Calculated properties

DFT-r2SCAN predicts that Mn2ZnN in P6_3/mmc (nonmagnetic calculation) has a ρ_calc of 7.39 g/cm³, an atomisation energy per atom of 3.07 eV atom⁻¹ and a total DOS at the Fermi energy of 1.236 per eV per atom.